First-principles data

MS2 predicts that AuCu (space group P-6m2) has a density of states within about 0.2 eV of the Fermi level of 0.307 states/eV per atom and a mean Fermi velocity of 11.08 10⁵ m/s.
DFT-LDA gives LaMnRuSi<sub>2</sub> (space group I-4m2, #119) (uniaxial strain ∥ [100]: +3%, transverse dimensions constant) a density of states within about 0.2 eV of the Fermi level of 0.732 states/eV per atom, a spin polarisation near the Fermi level of -29.37 % and a largest spin moment on one atom of 2.276 μB.
DFT (PBEsol) gives TiTaRu<sub>2</sub> (space group P4/mmm, #123) a density of states within about 0.2 eV of the Fermi level of 0.774 states/eV per atom, a mean Fermi velocity of 3.463 10⁵ m/s, a shear modulus (Hill average) of 85.97 GPa, a Young's modulus (Hill average) of 231.5 GPa, an elastic constant C11 of 378.9 GPa and an elastic constant C12 of 154.0 GPa.
DFT (PBEsol) gives bcc Fe a density of states within about 0.2 eV of the Fermi level of 0.964 states/eV per atom, a mean Fermi velocity of 3.996 10⁵ m/s, a spin polarisation near the Fermi level of 47.23 % and a largest spin moment on one atom of 2.205 μB. As measured, it has an ordered moment of 2.2 μB (bcc, for Fe, 0 K, neutron diffraction).
DFT (PBE) predicts that Sr2TiNbO6 (space group P4/mmm) has a density of states within about 0.2 eV of the Fermi level of 0.202 states/eV per atom.
rev-vdW-DF2 gives Al2B2N3P (space group P-6m2) (remark: doubtful) a density of states within about 0.2 eV of the Fermi level of 0.097 states/eV per atom.
DFT (r2SCAN) gives MnAg (space group R-3m, #166) (remark: not the ground state) a density of states within about 0.2 eV of the Fermi level of 0.331 states/eV per atom, a mean Fermi velocity of 7.502 10⁵ m/s, a spin polarisation near the Fermi level of -15.53 % and a largest spin moment on one atom of 3.926 μB.
DFT (r2SCAN) predicts that In<sub>2</sub>GaAs<sub>2</sub>Sb (space group P-3m1, #164) ((0001)-plane biaxial strain: -1.6%) has a density of states within about 0.2 eV of the Fermi level of 0.420 states/eV per atom and a mean in-plane stress, positive in tension of -1.845 GPa.
LAK gives TiNbAl<sub>6</sub> (space group C2/m, #12) (under 8 GPa) a density of states within about 0.2 eV of the Fermi level of 0.285 states/eV per atom.
DFT (PBEsol) predicts that ZrTiN<sub>2</sub> (space group P4/mmm, #123) has a density of states within about 0.2 eV of the Fermi level of 0.410 states/eV per atom and a mean Fermi velocity of 7.364 10⁵ m/s.
DFT-LDA predicts that CrCoNi<sub>2</sub>B<sub>4</sub> (space group Pm, #6) ((001)-plane biaxial strain: -0.75%) has a density of states within about 0.2 eV of the Fermi level of 0.536 states/eV per atom.
DFT (PBEsol) predicts that Nb<sub>4</sub>CN<sub>3</sub> (space group Imm2, #44) (uniaxial strain ∥ [010]: +3.6%, transverse dimensions constant) has a density of states within about 0.2 eV of the Fermi level of 0.413 states/eV per atom, an energy relative to the unstrained cell of 32.65 meV/atom and a uniaxial stress, positive in tension of 26.24 GPa.